Simulation summary

When an N atom (in C10H30N5Ta; bonded to 2 C and Ta, and to Hf of the surface; N-C 1.47 Å, N-Ta 2.32 Å, N-surface Hf 2.16 Å) of reacted Ta(NMe2)5 (split into C8H24N4Ta (on Hf and O) and C2H6N (on Hf)) on bare (001) surface of monoclinic HfO<sub>2</sub> (coverage 0.95 per nm²) is calculated with HSE06 ΔSCF on r²SCAN+rVV10 geometries (remark: its lab check passed, but had no case like this; the surface is metastable, as it has a lower form; includes a rearrangement of the slab; other products may be lower), the BE(N 1s) relative to E<sub>vac</sub> of the surface prior to adsorption (single-line experimental calibration) is 403.65 eV.